Simulation summary

Crystal & Symmetry & System & Functional & Remark & Result \\
\hline
Ta$_{3}$Hf$_{3}$GeSi$_{2}$ & P$\bar{6}$2m & - & GAM & - & N(E) within ~0.2 eV of E$_{F}$ 0.645 states/eV per atom \\
Ti$_{2}$VSSe$_{5}$ & P3m1 & - & r²SCAN+D3(BJ) & - & N(E) within ~0.2 eV of E$_{F}$ 0.355 states/eV per atom; spin polarisation near the Fermi level 48.15 %; max. atomic spin moment m$_{s}$ 1.356 μ_B \\
MnFe$_{4}$Pt$_{4}$Ni & P4mm & - & MS1 & - & N(E) within ~0.2 eV of E$_{F}$ 0.585 states/eV per atom; spin polarisation near the Fermi level -41.09 %; max. atomic spin moment m$_{s}$ 3.678 μ_B \\
LaPd$_{4}$Al$_{3}$ & C2/m & +2% biaxial strain in the (0001) plane, other dimensions held & TM & - & N(E) within ~0.2 eV of E$_{F}$ 0.532 states/eV per atom \\
TlCuO$_{2}$ & P6$_{3}$/mmc & - & r²SCAN & - & N(E) within ~0.2 eV of E$_{F}$ 0.490 states/eV per atom \\
Ba$_{2}$SnGeO$_{6}$ & P4/mmm & +2.4% biaxial strain in the (001) plane, other dimensions held & GGA-PBEsol & - & N(E) within ~0.2 eV of E$_{F}$ 0.206 states/eV per atom; strain energy per atom 15.56 meV per atom; half-trace of the in-plane stress tensor (compression negative) 7.740 GPa \\
ScRe$_{5}$ & C2/m & - & MGGAC & - & N(E) within ~0.2 eV of E$_{F}$ 0.742 states/eV per atom \\
Mg$_{5}$PdIn$_{2}$ & I4/mmm & - & GGA-PBEsol & doubtful & N(E) within ~0.2 eV of E$_{F}$ 0.331 states/eV per atom \\
La$_{2}$MnFe$_{3}$As$_{4}$ & P$\bar{4}$m2 & - & r²SCAN & not the ground state & N(E) within ~0.2 eV of E$_{F}$ 0.657 states/eV per atom; spin polarisation near the Fermi level -51.10 %; max. atomic spin moment m$_{s}$ 3.958 μ_B \\
HfFe$_{2}$ & Fd$\bar{3}$m & on the lattice of HfMo2 & GGA-PBEsol & - & N(E) within ~0.2 eV of E$_{F}$ 0.590 states/eV per atom; spin polarisation near the Fermi level -16.35 %; max. atomic spin moment m$_{s}$ 2.358 μ_B \\
NbS$_{2}$ (niobium(IV) sulfide) & R$\bar{3}$m & - & GFN1-xTB (tight binding) & - & N(E) within ~0.2 eV of E$_{F}$ 1.086 states/eV per atom; mean Fermi velocity ⟨v$_{F}$⟩ 1.944 10⁵ m/s \\
NbRh7 & Fm-3m & - & GGA-PBEsol & - & N(E) within ~0.2 eV of E$_{F}$ 1.036 states/eV per atom \\